First-principles data

Calculations on lithium bismuthate (LiBiO$_{3}$) (No. 148) with mBJ yield a mean electron mass of 0.57 electron masses.

With r2SCAN, we obtain for europium sulfide (EuS) (No. 225) a net moment of 3.49 μB per atom. Experimentally, EuS (Fm-3m) has a saturation moment per atom of 3.44 μB (rock-salt).

Calculations on Cd$_{5}$HgS$_{2}$Se$_{4}$ (No. 156) (ε$_{biax}$ = +2.4% in the (0001) plane, all other strains zero) with HSE06@PBE yield a calculated smallest direct gap of 0.972 eV.

Calculations on manganese aluminum (MnAl) (No. 221) with PBEsol yield a density of states within about 0.2 eV of the Fermi level of 1.023 states/eV per atom, a mean Fermi velocity of 2.631 10⁵ m/s, a spin polarisation near the Fermi level of -82.85 % and a largest spin moment on one atom of 1.836 μB. When MnAl (τ, P4/mmm) is measured, the ordered moment is 1.94 μB (for Mn).